Task: estimate the HSE result for N substituting for O near the a-HfO2/a-InGa3Zn2O8 interface (a-InGa3Zn2O8 side, 0.1 Å from interface 1, local coordination 2 Hf + 1 In) (remark: one site in one model; shallow levels aren't counted; includes a wider rearrangement of the stack; a more oxidized form may be more stable).
Answer: lowest-formation-energy charge state with the Fermi level at the valence band edge of amorphous InGa3Zn2O8 5 e and q at E_F = E_CBM of amorphous InGa3Zn2O8 3 e